Calculated properties

half-Heusler LaPtBi (F-43m), neutral B interstitial, 24-atom cell by PBEsol (remark: doubtful: the moment doesn't fit the electron count, so bands are partly filled on this k-mesh) → net spin moment of the cell 0.650 μB, largest spin moment on one atom 0.192 μB
AlInCdO$_{4}$ (Imma), phosphorus atom occupying an oxygen lattice site (next to 1 Al, 1 Cd and 2 In), substituted fraction x = 1/16 by r2SCAN → calculated widest gap near the Fermi level 0.508 eV, calculated gap between filled and empty levels 0.000 eV
(100)-oriented WNbO$_{4}$ surface (I-4m2), 4.0 Å thin film by PBE → density of states within about 0.2 eV of the Fermi level 0.449 states/eV per atom
Al$_{2}$Ga$_{4}$SbPAs$_{4}$ (C2) by GFN1-xTB (tight binding) → shear modulus (Hill average) 28.34 GPa, Young's modulus (Hill average) 73.66 GPa, highest zone-centre vibration of the computed cell 360.9 cm⁻¹
(010)-oriented sodium cobalt oxide surface (Pmmn), 4.3 Å thin film by PBEsol → net moment 0.50 μB per atom
(111)-oriented fcc copper surface, 10.3 Å thin film by EAM (force field) → surface energy 1.24 J/m² [experiment: Cu (Fm-3m): mean surface energy 1.72 J/m² (polycrystal)]
(110)-oriented InYN$_{2}$ surface (P4/mmm), 4.8 Å thin film by PBEsol → surface energy 0.91 J/m²
(110)-oriented zinc-blende gallium antimonide surface, 8.6 Å thin film by PBEsol → electron affinity 4.05 eV [experiment: electron affinity 4.06 eV (single crystal, (110) face, photoelectric threshold minus gap)]